DFT results

Pt-for-Ti substitution at the C49-TiSi2(131)//Si(111) interface, 0.65×10¹⁴ per cm² by r²SCAN (remark: another sort of site lies lower; an idealized interface; this method failed its lab check) -> interface segregation energy relative to bulk C49-TiSi2 -2.47 eV, ΔΦ_Bn (doped − undoped) -0.06 eV
C_As at the Ag(110)/GaAs(110) interface, 0.73×10¹⁴ per cm² by r²SCAN (remark: the reference site may not be converged; an idealized interface; this method failed its lab check on Si and Ge) -> dopant energy at the interface relative to that in bulk GaAs -0.36 eV
Y-for-Ti substitution at the C49-TiSi2(131)//Si(111) interface, 1.3×10¹⁴ per cm² by HSE (remark: an idealized interface; the same calculation in r2SCAN failed its lab check) -> interface segregation energy relative to bulk C49-TiSi2 -1.61 eV, ΔΦ_Bn (doped − undoped) -0.12 eV
B in place of Si at the interface of CoSi2(111) on Si(111), type A, 1.95×10¹⁴ per cm² by HSE (remark: another sort of site lies lower; a nearly equal site gives another shift; the contact is strongly strained; the reference site may not be converged; a lone dopant may differ; an idealized interface; the same calculation in r2SCAN failed its lab check) -> impurity energy at the interface relative to the Si interior -0.59 eV, dopant energy at the interface relative to that in bulk CoSi2 -0.84 eV, partitioning energy (bulk CoSi2 minus bulk Si) 0.25 eV